Calculated properties

| compound | symmetry | case | theory | remark | result |
|---|---|---|---|---|---|
| ScCo2As2 | P4/nmm | - | r2SCAN with spin–orbit coupling | - | magnetic anisotropy energy density -0.21 MJ/m³; magnetic anisotropy ΔE -0.095 meV per magnetic atom |
| BiITe/SnSe2 vdW heterojunction | - | - | HSE06 with a spin-orbit shift | - | calculated band gap Eg of SnSe2 1.452 eV; calculated band gap Eg of BiITe 0.974 eV |
| Ag4SO4Te | P213 | - | HSE06 with spin–orbit coupling | - | 900 K conductivity-to-relaxation-time ratio (undoped) 0.00026 ×10¹⁸ per Ω m s |
| Co4CeB4 | P42/nmc | - | r²SCAN | - | average spin moment per Co atom including induced moments 0.74 Bohr magnetons |
| WMo3Se8 | P-6m2 | electrons | r2SCAN with spin–orbit coupling | The undoped crystal's own electrons and holes change the coefficient by 10 μV/K or more up to 10¹⁸ per cm³ at 900 K, and the second set's often at heavier doping and lower temperature too. Those values hang on the gap, and on giving electrons and holes the same relaxation time. r2SCAN usually makes a gap too narrow | max. power factor/τ (T = 300 K) 19 ×10¹⁰ W/(m K² s); max. power factor/τ (T = 600 K) 49 ×10¹⁰ W/(m K² s); max. power factor/τ (T = 900 K) 70 ×10¹⁰ W/(m K² s) |
| RuTl2RbF6 | Pmmn | - | r²SCAN | - | average net Bader charge per Rb atom 0.92 e; average net Bader charge per Tl atom 0.86 e; average net Bader charge per Ru atom 1.78 e; average net Bader charge per F atom -0.74 e |
| Co2YGeP | I4mm | - | r2SCAN with spin–orbit coupling | - | magnetic anisotropy energy density -0.48 MJ/m³; magnetic anisotropy ΔE -0.11 meV per magnetic atom |
| amorphous Ti0.7Ga0.3O1.85 on monolayer MoTe2 | - | - | r²SCAN | a learned potential made the glass; this method failed its lab check | mass density of the insulator 3.751 g cm⁻³; ion-clamped dielectric constant of the insulator 4.312 |
| BaIr4As12 | Im-3 | 193Ir Mössbauer spectrum | r²SCAN | - | nuclear quadrupole splitting of Ir -0.17 mm/s; Ir-site Vzz -1.08 ×10²¹ V/m²; EFG asymmetry parameter η at the Ir site 0.00 |
| Li2Ti6O13 | C2/m | - | r²SCAN | - | 1D u_rms(Li) at 298 K 0.150 Å; 1D u_rms(Ti) at 298 K 0.067 Å; 1D u_rms(O) at 298 K 0.085 Å |
| Bi6Sr4O19 | I23 | - | HSE06 with spin–orbit coupling | The holes are so heavy that they may hop rather than move in bands, which the calculation assumes | intrinsic thermopower at 900 K with a scattering rate proportional to the density of states -792 μV/K |
| polonium dioxide | Fm-3m | Cl(O) defect | r2SCAN with HSE06 band edges | further charges may be stable | (+1/0) thermodynamic transition level above the valence band edge 2.58 eV |